Calculated properties

1. AlPdMg2 (P4/mmm), uniaxially strained by -2.4% along [100]: LAK D(E) averaged from about 0.2 eV below to about 0.2 eV above E_F 0.319 states/eV per atom, average band velocity magnitude at E_F 9.471 10⁵ m/s, strain energy 0.784 meV atom⁻¹, uniaxial stress (+ tensile, − compressive) -0.480 GPa
2. MnIr3Al2 (P-3m1), at 20 GPa: HSE06 D(E) averaged from about 0.2 eV below to about 0.2 eV above E_F 0.176 states/eV per atom, spin polarization around the Fermi energy 45.40 %, largest on-site spin moment 3.953 μB
3. Cu2Co2MoZr3 (P4mm): LDA D(E) averaged from about 0.2 eV below to about 0.2 eV above E_F 0.678 states/eV per atom
4. Zr2Rh4CoNi (Cmmm): r2SCAN D(E) averaged from about 0.2 eV below to about 0.2 eV above E_F 0.876 states/eV per atom
5. Ir6CoRu (P4/mmm): r2SCAN D(E) averaged from about 0.2 eV below to about 0.2 eV above E_F 1.086 states/eV per atom
6. CoPtCu6 (P-6m2), on the lattice of CoPtNi6: PBEsol D(E) averaged from about 0.2 eV below to about 0.2 eV above E_F 0.821 states/eV per atom, spin polarization around the Fermi energy -56.57 %, shear modulus (VRH average) 67.43 GPa, Hill-averaged Young's modulus 185.7 GPa, single-crystal elastic constant C11 354.6 GPa, single-crystal elastic constant C12 242.6 GPa
7. NbHf2Te6 (C2/m): TM D(E) averaged from about 0.2 eV below to about 0.2 eV above E_F 0.501 states/eV per atom
8. ordered Mo0.5W0.5FeAs2 (Pm): vdW-DF2 D(E) averaged from about 0.2 eV below to about 0.2 eV above E_F 0.627 states/eV per atom, spin polarization around the Fermi energy -42.72 %, largest on-site spin moment 1.873 μB
9. InTlIr4U4 (P4/m), +1.5% (001) biaxial strain: PBEsol D(E) averaged from about 0.2 eV below to about 0.2 eV above E_F 1.995 states/eV per atom, spin polarization around the Fermi energy 42.39 %, largest on-site spin moment 0.693 μB, strain energy 4.677 meV atom⁻¹, average in-plane stress (tensile positive) 2.524 GPa
10. Al4NAsSb2 (P3m1): HSE06 D(E) averaged from about 0.2 eV below to about 0.2 eV above E_F 0.101 states/eV per atom
11. nickeline (nickel arsenide) (P6_3/mmc), +0.75% (0001) biaxial strain: r2SCAN D(E) averaged from about 0.2 eV below to about 0.2 eV above E_F 0.514 states/eV per atom, average band velocity magnitude at E_F 5.839 10⁵ m/s, strain energy 1.308 meV atom⁻¹, average in-plane stress (tensile positive) 1.988 GPa
12. NiPd2Fe (P2/m), under an applied pressure of 8 GPa: r²SCAN+SOC D(E) averaged from about 0.2 eV below to about 0.2 eV above E_F 0.727 states/eV per atom, largest on-site spin moment 3.243 μB, largest magnitude of the atomic orbital moment μ_L 0.050 μB
13. ordered Hf0.25Zr0.75Sb0.5P0.5 (P3m1), -0.5% (10-10) biaxial strain: vdW-DF D(E) averaged from about 0.2 eV below to about 0.2 eV above E_F 0.257 states/eV per atom
14. GaAlPd5Mg (I4mm): r2SCAN D(E) averaged from about 0.2 eV below to about 0.2 eV above E_F 0.330 states/eV per atom
15. MnZn2InN (P4/mmm), on the lattice of MnCo2InN: r2SCAN D(E) averaged from about 0.2 eV below to about 0.2 eV above E_F 0.275 states/eV per atom, spin polarization around the Fermi energy 39.06 %, largest on-site spin moment 3.180 μB
16. SnTi8 (I4/mmm): PBEsol D(E) averaged from about 0.2 eV below to about 0.2 eV above E_F 1.261 states/eV per atom
17. Ir7W (Fm-3m): HSE06 D(E) averaged from about 0.2 eV below to about 0.2 eV above E_F 0.472 states/eV per atom
18. ordered SnSe0.5Te0.5 (Pmn2_1), in the unit cell of Ge2SeTe: LDA D(E) averaged from about 0.2 eV below to about 0.2 eV above E_F 0.077 states/eV per atom
19. Mo4Nb5 (P-3m1): TM D(E) averaged from about 0.2 eV below to about 0.2 eV above E_F 0.644 states/eV per atom
20. ZnPd3Y2Si4 (P-4m2): HISS D(E) averaged from about 0.2 eV below to about 0.2 eV above E_F 0.230 states/eV per atom
21. Al4Ga2AuLa (P4/mmm): PBEsol D(E) averaged from about 0.2 eV below to about 0.2 eV above E_F 0.248 states/eV per atom, shear modulus (VRH average) 46.81 GPa, Hill-averaged Young's modulus 119.8 GPa, single-crystal elastic constant C11 131.3 GPa, single-crystal elastic constant C12 64.05 GPa, single-crystal elastic constant C13 69.91 GPa
22. ordered Ba0.5Ca0.5Ta0.5Nb0.5O3 (F-43m): HSE06 D(E) averaged from about 0.2 eV below to about 0.2 eV above E_F 0.223 states/eV per atom
23. SnGe3S4 (Pmmm): r2SCAN D(E) averaged from about 0.2 eV below to about 0.2 eV above E_F 0.027 states/eV per atom
24. PbV (P2_13): r²SCAN+SOC D(E) averaged from about 0.2 eV below to about 0.2 eV above E_F 0.756 states/eV per atom
25. AlCu2Sr2 (R-3m), -1.2% (0001) biaxial strain: optB88-vdW D(E) averaged from about 0.2 eV below to about 0.2 eV above E_F 0.668 states/eV per atom
26. Au3Mn2 (I4/mmm): PBEsol D(E) averaged from about 0.2 eV below to about 0.2 eV above E_F 0.441 states/eV per atom, spin polarization around the Fermi energy -27.70 %, largest on-site spin moment 3.792 μB, orbital magnetic moment of the most magnetic element -0.008 μB
27. Ti2YAs3 (I4/mmm): PBEsol D(E) averaged from about 0.2 eV below to about 0.2 eV above E_F 0.712 states/eV per atom
28. AlPdLa2 (P4/mmm): HSE06 D(E) averaged from about 0.2 eV below to about 0.2 eV above E_F 0.607 states/eV per atom, average band velocity magnitude at E_F 5.749 10⁵ m/s
29. Pb5Ge2Sn3 (Imm2), +2% biaxial strain in the (010) plane, other dimensions held: MS1 D(E) averaged from about 0.2 eV below to about 0.2 eV above E_F 0.232 states/eV per atom
30. ZnTiLa2As2O2 (P-4m2), uniaxially strained by -0.75% along [100]: LDA D(E) averaged from about 0.2 eV below to about 0.2 eV above E_F 0.539 states/eV per atom
31. Co3Mo3Nb (P-6m2), uniaxially strained by -2.25% along [11-20]: HSE06 D(E) averaged from about 0.2 eV below to about 0.2 eV above E_F 0.621 states/eV per atom
32. Ni6RhFe (Fmmm): PBEsol D(E) averaged from about 0.2 eV below to about 0.2 eV above E_F 1.297 states/eV per atom, spin polarization around the Fermi energy -56.41 %, largest on-site spin moment 2.804 μB